{"compound": "amorphous HfO2 with 6.7 OH per nm²", "system": "reaction O-H* + Hf(NO3)4 → O-Hf(NO3)3* + HNO3 at a full inhibitor layer of acetic acid (bound by AcOH + OH* → C2H3O2* + H2O; 6.7 per nm²), less one molecule per cell,, 1.19 nm² cell, gas at 10 Pa", "method": "transition-state theory on r²SCAN+rVV10", "remark": "not checked against measurements; a surface atom is drawn up, over an unknown barrier; from a constrained structure, not a true saddle; one patch of a glass that a learned potential made; with estimated vibrations", "log10 of the net rate per site in s⁻¹, ignoring competing reactions (150 °C)": -1.8, "log10 of the net rate per site in s⁻¹, ignoring competing reactions (250 °C)": -0.6, "log10 of the net rate per site in s⁻¹, ignoring competing reactions (350 °C)": -1.1}